DFT results

Compound & Symmetry & Functional & Remark & Deviation from collinearity of the nearest mutually rotated spins in the spin spiral [deg] \\
\hline
monoclinic Li4Ni3Sn3Sb2O16 & Cm & r²SCAN+U & with a gain too small to trust & 23 \\